Calculated properties

TaZr₃SnO₁₀ (R3m) by MACE-MPA-0 (machine-learned potential) => Voigt–Reuss–Hill shear modulus 74.52 GPa, Young's modulus (Voigt–Reuss–Hill average) 196.8 GPa, c11 293.2 GPa, c12 109.0 GPa, c13 150.8 GPa, c33 240.3 GPa
MoAu₃ (I4/mmm) by EAM (force field) (remark: doubtful: it relaxed to a cell whose proportions differ from the given one's by over 8%) => Voigt–Reuss–Hill shear modulus 27.76 GPa, Young's modulus (Voigt–Reuss–Hill average) 78.60 GPa, c11 173.6 GPa, c12 144.3 GPa, c13 146.8 GPa, c33 175.6 GPa
Ca₂MgO₃ (Immm) by r2SCAN => Voigt–Reuss–Hill shear modulus 86.91 GPa, Young's modulus (Voigt–Reuss–Hill average) 212.2 GPa, Poisson's ratio νH in the Hill approximation 0.221, longitudinal wave velocity of the polycrystalline aggregate 8.428 km/s, polycrystalline shear wave velocity 5.044 km/s
Hf₂PdNi₃Al₂ (P3m1) by MACE-MPA-0 (machine-learned potential) => Voigt–Reuss–Hill shear modulus 66.06 GPa, Young's modulus (Voigt–Reuss–Hill average) 174.0 GPa, c11 242.4 GPa, c12 111.6 GPa, c13 106.6 GPa, c33 293.3 GPa
ordered In₁.₅Al₀.₅O₃ (Cmc2₁) by PBEsol => Voigt–Reuss–Hill shear modulus 59.26 GPa, Young's modulus (Voigt–Reuss–Hill average) 158.3 GPa, Poisson's ratio νH in the Hill approximation 0.336, longitudinal wave velocity of the polycrystalline aggregate 6.079 km/s, polycrystalline shear wave velocity 3.023 km/s
ordered Mg₀.₆Hg₀.₄S₀.₈Te₀.₂ (Imm2) by PET-OMat-S (machine-learned potential) => Voigt–Reuss–Hill shear modulus 16.12 GPa, Young's modulus (Voigt–Reuss–Hill average) 43.49 GPa, Poisson's ratio νH in the Hill approximation 0.349, longitudinal wave velocity of the polycrystalline aggregate 3.892 km/s, polycrystalline shear wave velocity 1.875 km/s, elastic Debye temperature θD 210.7 K
CaMg2S3 (C2/m) by PET-OMAD-S (machine-learned potential) => Voigt–Reuss–Hill shear modulus 44.49 GPa, Young's modulus (Voigt–Reuss–Hill average) 109.7 GPa, highest Γ-point phonon frequency of the simulation cell 324.2 cm⁻¹, energy relative to the Immm ordering -8.703 meV per atom, Poisson's ratio νH in the Hill approximation 0.233, longitudinal wave velocity of the polycrystalline aggregate 6.885 km/s
LaH₂I (R-3m) by rev-vdW-DF2 => Voigt–Reuss–Hill shear modulus 19.99 GPa, Young's modulus (Voigt–Reuss–Hill average) 49.63 GPa, c11 98.89 GPa, c12 26.21 GPa, c13 8.25 GPa
ordered In₀.₅Al₀.₅P₀.₅Sb₀.₅ (P-4m2) by PET-MAD-S 1.6 (machine-learned potential) => Voigt–Reuss–Hill shear modulus 29.03 GPa, Young's modulus (Voigt–Reuss–Hill average) 74.60 GPa, c11 101.1 GPa, c12 27.35 GPa, c13 44.75 GPa, c33 84.33 GPa
Ta₂MoCo₆Al₃ (P4/mmm) by MACE-MPA-0 (machine-learned potential) => Voigt–Reuss–Hill shear modulus 87.87 GPa, Young's modulus (Voigt–Reuss–Hill average) 232.2 GPa, c11 322.9 GPa, c12 134.3 GPa, c13 179.4 GPa, c33 321.7 GPa
ordered Ga₀.₄Al₀.₆P₀.₂As₀.₈ (Imm2) by GFN1-xTB (tight binding) => Voigt–Reuss–Hill shear modulus 30.67 GPa, Young's modulus (Voigt–Reuss–Hill average) 79.34 GPa, Poisson's ratio νH in the Hill approximation 0.293, theoretical Vickers hardness (Hv, empirical model) 4.631 GPa, longitudinal wave velocity of the polycrystalline aggregate 5.061 km/s, polycrystalline shear wave velocity 2.737 km/s
Ta₃V₄ (I4/mmm) by MACE-MPA-0 (machine-learned potential) => Voigt–Reuss–Hill shear modulus 34.32 GPa, Young's modulus (Voigt–Reuss–Hill average) 96.62 GPa, c11 261.3 GPa, c12 132.6 GPa, c13 129.6 GPa, c33 262.1 GPa